Computed values

| Formula | Symmetry | Case | Theory | Remark | Surface formation energy [J m-2] |
|---|---|---|---|---|---|
| IrSi(010) surface | P2$_{1}$/c | 15.9 Å film | HISS | doubtful: it includes the strain energy of another functional's geometry | 2.5 |
| La$_{3}$AgAl$_{3}$Ge$_{2}$(10$\bar{1}$0) surface | P$\bar{6}$2m | 18.9 Å film | HSE06 | doubtful: it includes the strain energy of another functional's geometry | 0.9 |
| InGaBP$_{3}$(010) surface | Cm | 5.5 Å film | HSE06 | - | 0.8 |
| RuO$_{2}$(001) surface | C2/m | 10.8 Å film | HSE06 | doubtful: it includes the strain energy of another functional's geometry | 1.1 |
| δ-LiAlO$_{2}$(110) surface | - | 9.6 Å film | LDA | doubtful: it includes the strain energy of another functional's geometry | 2.3 |
| NiAu$_{4}$(110) surface | I4/m | 8.9 Å film | PBEsol | - | 1.4 |
| Ti$_{3}$TaAl$_{2}$C$_{2}$(11$\bar{2}$0) surface | P3m1 | 7.6 Å film | HSE06 | doubtful: it includes the strain energy of another functional's geometry | 2.8 |
| PdCs₂I₂Cl₄(100) surface | #139 | film thickness 8.0 Å | HSE06 | - | 0.1 |
| ordered In$_{0.75}$Ga$_{0.25}$P(100) surface | I$\bar{4}$2m | 8.7 Å film | r²SCAN | - | 1.1 |
| Pd$_{2}$Ni$_{2}$Zn$_{3}$(001) surface | R$\bar{3}$m | 12.0 Å film | r²SCAN | doubtful: it includes the strain energy of another functional's geometry | 1.8 |
| NaGdSe$_{2}$(11$\bar{2}$0) surface | R$\bar{3}$m | 8.3 Å film | HSEsol | doubtful: it includes the strain energy of another functional's geometry | 0.8 |
| pyrite-type PtO$_{2}$(001) surface | - | 4.9 Å film | vdW-DF3-opt2 | doubtful: it includes the strain energy of another functional's geometry | 1.4 |
| BaAgF$_{5}$(100) surface | P$\bar{1}$ | 8.3 Å film | HISS | doubtful: it includes the strain energy of another functional's geometry | 0.3 |
| TaCoAl$_{2}$(110) surface | P4/mmm | 12.0 Å film | r²SCAN | - | 2.1 |
| Ta3C2 | R-3c | (10-11) surface, 6.7 Å film | MS-B86bl | doubtful: it includes the strain energy of another functional's geometry | 3.4 |
| In$_{2}$BP$_{3}$(100) surface | I$\bar{4}$m2 | 7.5 Å film | PBEsol+D3 | doubtful: it includes the strain energy of another functional's geometry | 0.8 |
| La$_{2}$Sc$_{3}$(11$\bar{2}$0) surface | R$\bar{3}$m | 5.1 Å film | PBEsol | - | 1.2 |
| Zr$_{3}$NbN$_{4}$(11$\bar{2}$0) surface | R$\bar{3}$m | 6.4 Å film | HSE06 | doubtful: it includes the strain energy of another functional's geometry | 2.7 |
| Mn2AgAl3 | P4/mmm | (110) surface, 7.8 Å film | HSE06 | doubtful: it includes the strain energy of another functional's geometry | 1.2 |
| Mg4Rh2Ag3 | P-3m1 | (10-10) surface, 7.7 Å film | r²SCAN | - | 1.5 |
| CdCoOS | P4/nmm | (100) surface, 11.2 Å film | PBEsol | - | 0.7 |
| Ta5Mo2 | C2/m | (001) surface, 7.2 Å film | r2SCAN+SOC | doubtful: it includes the strain energy of another functional's geometry | 3.2 |
| BaMgPt$_{2}$Al(100) surface | I$\bar{4}$m2 | 8.6 Å film | r2SCAN+SOC | doubtful: it includes the strain energy of another functional's geometry | 1.0 |
| Sc$_{3}$PdGe$_{3}$(100) surface | C2/m | 9.5 Å film | HSE06 | doubtful: it includes the strain energy of another functional's geometry | 1.5 |